Formula	Space group	System	Theory	Remark	Result
trigonal WMoN₂	P3̄m1, trigonal	+2.25% shear strain between [1-100] and [0001]	PBEsol	-	mean NN distance 2.149 Å; shortest N–neighbor distance in the first coordination shell 2.148 Å; maximum distance from N to its first-shell neighbors 2.188 Å
rhombohedral GeSiCSn	R3m, rhombohedral	+2.4% biaxial strain in the (10-10) plane, other dimensions held	PBE	-	mean NN distance 2.204 Å; shortest Si–neighbor distance in the first coordination shell 1.938 Å; maximum distance from Si to its first-shell neighbors 2.478 Å
ZrS₂	-	free-standing 2D crystal, +1.5% uniaxial strain along a shortest lattice vector	LDA	-	mean NN distance 2.524 Å; z_max − z_min of the atomic positions 2.859 Å; shortest Zr–neighbor distance in the first coordination shell 2.524 Å; maximum distance from Zr to its first-shell neighbors 2.536 Å; in-plane transverse strain -0.289 %
Nb₂MoWS₈	-	free-standing 2D crystal, -1% biaxial strain in its plane	PBE	-	mean NN distance 2.433 Å; z_max − z_min of the atomic positions 3.185 Å; shortest W–neighbor distance in the first coordination shell 2.420 Å; maximum distance from W to its first-shell neighbors 2.422 Å
SnSb2Te4	-	sheet, +0.75% biaxial strain in its plane	r²SCAN	-	mean NN distance 3.074 Å; z_max − z_min of the atomic positions 11.01 Å; shortest Sb–neighbor distance in the first coordination shell 3.012 Å; maximum distance from Sb to its first-shell neighbors 3.209 Å
tetragonal rutile SnO₂	-	+1.5% shear strain between [100] and [001]	PBE	-	mean NN distance 2.083 Å; shortest Sn–neighbor distance in the first coordination shell 2.083 Å; maximum distance from Sn to its first-shell neighbors 2.096 Å
4H-SiC	-	+2% biaxial strain in the (0001) plane, other dimensions held	PBE	-	mean NN distance 1.910 Å; shortest C–neighbor distance in the first coordination shell 1.907 Å; maximum distance from C to its first-shell neighbors 1.927 Å
trigonal AlBP₂	P3m1, trigonal	+2% biaxial strain in the (0001) plane, other dimensions held	r²SCAN	-	mean NN distance 2.119 Å; shortest B–neighbor distance in the first coordination shell 1.991 Å; maximum distance from B to its first-shell neighbors 2.164 Å
CoO₂	-	free-standing 2D crystal, +3.2% uniaxial strain in its plane, at right angles to a shortest lattice vector	PBEsol	-	mean NN distance 1.860 Å; z_max − z_min of the atomic positions 1.837 Å; shortest O–neighbor distance in the first coordination shell 1.860 Å; maximum distance from O to its first-shell neighbors 1.886 Å; in-plane transverse strain -1.045 %
CaMg2Al2	Cm	on the lattice of BaMg2Al2	PBE	-	mean NN distance 2.937 Å; average distance from the Ca site to its 18 nearest neighbors 3.854 Å
tetragonal YNi₂B₂C	I4/mmm, tetragonal	+2% biaxial strain in the (001) plane, other dimensions held	PBE	-	mean NN distance 1.883 Å; shortest Y–neighbor distance in the first coordination shell 2.556 Å; maximum distance from Y to its first-shell neighbors 2.556 Å
orthorhombic In₃AlP₄	Amm2, orthorhombic	+2% uniaxial strain along [010], other dimensions held	PBE	-	mean NN distance 2.498 Å; shortest Al–neighbor distance in the first coordination shell 2.437 Å; maximum distance from Al to its first-shell neighbors 2.465 Å
tetragonal BiSmCuO₄	I4mm, tetragonal	+2.4% uniaxial strain along [100], other dimensions held	PBE	-	mean NN distance 2.177 Å; shortest Cu–neighbor distance in the first coordination shell 1.972 Å; maximum distance from Cu to its first-shell neighbors 2.018 Å
cubic CoAl₃	Pm3̄m, cubic	+2.4% uniaxial strain along [111], other dimensions held	PBEsol	-	mean NN distance 2.661 Å; shortest Co–neighbor distance in the first coordination shell 2.661 Å; maximum distance from Co to its first-shell neighbors 2.703 Å
hexagonal ErZn₅	P6/mmm, hexagonal	-1.5% uniaxial strain along [0001], other dimensions held	PBE	doubtful: the cells may be in different spin or electronic states, so their differences needn't come from the stated change	mean NN distance 2.676 Å; shortest Er–neighbor distance in the first coordination shell 3.085 Å; maximum distance from Er to its first-shell neighbors 3.390 Å
orthorhombic NaAuS₂	Fdd2, orthorhombic	on the lattice of NaBiS2	PBEsol	-	mean NN distance 2.484 Å; average distance from the Au site to its 6 nearest neighbors 2.695 Å